First-principles data

N12 run on L21 NbRu₂Al finished: near-Fermi-level density of states (DOS, window half-width ≈ 0.4 eV) = 0.121 states/eV per atom
DFT-PBEsol run on Sr₂N₂Cl in #15, (010)-oriented surface, film 6.1 angstroms in thickness finished: computed band-gap energy = 0.00 eV
DD-RSH-CAM+SOC run on Pb6SSe3Te2 in P4mm, neutral Te-on-Se antisite (site 1 of 3), 24-atom cell finished: computed occupied-unoccupied gap = 0.105 eV
DFT-PBEsol run on BaSrCdAs₂ in #36 finished: incompressibility = 42 GPa
PET-MAD-S 1.6 (machine-learned potential) run on Sc2Ir3Ga in P-3m1, (10-10) surface, 7.6 Å film finished: surface energy per unit area = 2.32 J/m^2
optB88-vdW run on TaNbW₁₄ in #65, neutral point defect Ta_W (site 4 of 6), 32 atoms/cell finished: near-Fermi-level density of states (DOS, window half-width ≈ 0.4 eV) = 0.421 states/eV per atom
hybrid DFT (HSE06) run on AlB2N3, O substituting for N in a sheet, 16.7% O finished: computed largest eigenvalue gap in the neighborhood of the Fermi level = 2.151 eV, computed occupied-unoccupied gap = 1.850 eV, total spin magnetic moment of the cell = 1 μB, max. atomic spin moment m_s = 0.118 μB
DFT-PBEsol run on Sr2Ir3CuGa4 in P-4m2, Ca substituting for Sr, 10% Ca finished: near-Fermi-level density of states (DOS, window half-width ≈ 0.4 eV) = 0.452 states/eV per atom
hybrid DFT (HSE06) run on La₂Fe₂CSi₂ in #12 finished: cell volume per atom = 17.4 Å^3/atom
PET-OMAD-S (machine-learned potential) run on Y₃ZnAg₂ in #164 finished: isotropic shear modulus μ (Hill approximation) = 27.90 GPa, aggregate Young's modulus Y (VRH) = 73.54 GPa, ω_max(Γ) of the simulation cell = 145.1 1/cm, energy of mixing ΔE_mix (reference states: YAg and YZn, both in space group Pm3̄m) = -1.800 meV atom⁻¹, Voigt-Reuss-Hill Poisson ratio ν_VRH = 0.318, polycrystalline longitudinal elastic wave velocity v_l = 3.950 km s⁻¹
DFT-PBEsol run on Mg₃Ir₂PtIn₃ in #189, (101̄0)-oriented surface, film 6.6 angstroms in thickness finished: surface energy per unit area = 1.33 J/m^2
hybrid DFT (HSE06) run on AgZnVO₄, slab model of the (100) surface, roughly 8 Å in thickness, outermost O sites occupied by S finished: computed minimum direct band gap = 2.796 eV
DFT (r2SCAN) run on Ta₂RuCo₃Ni₂ in #65 finished: incompressibility = 236 GPa
DFT (r2SCAN) run on Zr₂Si in #140, point defect Y_Zr, 25% Y doping finished: near-Fermi-level density of states (DOS, window half-width ≈ 0.4 eV) = 0.844 states/eV per atom
DFT (r2SCAN) run on Cs3CuF6 in P-1 finished: max. atomic spin moment m_s = 1.224 μB
r²SCAN+rVV10 run on Ge₃SSeTe in #8, (010)-oriented surface, film 5.9 angstroms in thickness finished: EA = 4.22 eV
hybrid DFT (HSE06) run on Cs₃RbCu₂P₂ in #6, point defect As_P (10-fold site), on 1 of 8 sublattice sites finished: substitutional energy = -0.19 eV
r²SCAN+rVV10 run on Sc₄PtNi₂Au in #166, (101̄0)-oriented surface, film 3.9 angstroms in thickness finished: E_vac − E_F = 3.20 eV
DFT (r2SCAN) run on PtAu₃ in #187, (112̄0)-oriented surface, film 8.4 angstroms in thickness finished: surface energy per unit area = 1.24 J/m^2
DFT (r2SCAN) run on Ba3In2Bi4 in C2/m, (010) surface, 9.8 Å film finished: E_vac − E_F = 3.34 eV
DFT (r2SCAN) run on Ca₄IrO₆ in #167, point defect Zr_Ca (6-fold site), on 1 of 16 sublattice sites finished: substitutional energy = -2.75 eV
HSE12s run on NbWCrN₃ in #8, neutral point defect Cr_Nb, 24 atoms/cell finished: total spin magnetic moment of the cell = 1.237 μB, max. atomic spin moment m_s = 3.138 μB
HSEsol run on Sn₅Te₆ in #12 finished: near-Fermi-level density of states (DOS, window half-width ≈ 0.4 eV) = 0.443 states/eV per atom
hybrid DFT (HSE06) run on YAlN₂ in #123 finished: computed band-gap energy = 1.55 eV
DFT (r2SCAN) run on BaSrMg₁₀Ni₄ in #12 finished: formation energy per atom = -0.05 eV atom⁻¹
hybrid DFT (HSE06) run on La₂NiGa₆ in #225, (110)-oriented surface, film 6.2 angstroms in thickness finished: computed band-gap energy = 0.00 eV
MACE-MPA-0 (machine-learned potential) run on Ta2Pd18InGa3 in I4/mmm finished: formation energy per atom = -0.50 eV atom⁻¹
HSE12 run on ScBiGa₄Al₂N₈ in #6 finished: strong-absorption onset (α = 10 μm⁻¹) = 2.778 eV, reflectance at 589 nm = 20.08 %, n at 589 nm = 2.624, extinction coefficient κ (λ = 589 nm) = 0.000, n at 193 nm = 3.133, extinction coefficient κ (λ = 193 nm) = 1.559
SOGGA run on Sc₅Te₃ in #193, point defect Zr_Sc (8-fold site), 5% Zr doping finished: near-Fermi-level density of states (DOS, window half-width ≈ 0.4 eV) = 0.824 states/eV per atom
vdW-DF3-opt1 run on Pb₄CdS₅ in #71, (010)-oriented surface, film 11.7 angstroms in thickness (remark: doubtful: it includes the strain energy of another functional's geometry) finished: surface energy per unit area = 0.34 J/m^2
optB88-vdW run on TiTaCN in #160, (112̄0)-oriented surface, film 4.6 angstroms in thickness finished: near-Fermi-level density of states (DOS, window half-width ≈ 0.2 eV) = 0.511 states/eV per atom
hybrid DFT (HSE06) run on Zr3Fe2Cu, (110) film, about 9 Å thick, with Au for the outermost Cu finished: E_vac − E_F = 4.18 eV